Calculated properties

When gaseous OsBr3 (name: osmium tribromide) is calculated with ωB97M-V//ωB97X-D3(BJ), the Os 5d contribution to the orbital from which the electron is removed in vertical ionisation is 82 %, the Os 6s contribution to the orbital from which the electron is removed in vertical ionisation is 16 % and the RMS radius of the orbital vacated by vertical ionization is 1.2 Å.
We ran ωB97M-V//ωB97X-D3(BJ) on gaseous OsOCl3 (name: trichlorooxoosmium) and found that its Os 5d contribution to the orbital from which the electron is removed in vertical ionisation is 56 %, its Cl 3p contribution to the orbital from which the electron is removed in vertical ionisation is 39 % and its RMS radius of the orbital vacated by vertical ionization is 1.8 Å.